First-principles data

Crystal; Symmetry; Case; Method; C44 [GPa]; ν (Hill average); Longitudinal sound velocity v_l (polycrystalline) [km s⁻¹]; Polycrystalline transverse sound velocity [km s⁻¹]; Debye temperature (elastic) [K]
BaHOBr; P6₃mc; lattice parameters set to SrHOBr values; MACE-MPA-0 (machine-learned potential); 8.19; 0.411; 3.726; 1.447; 177.6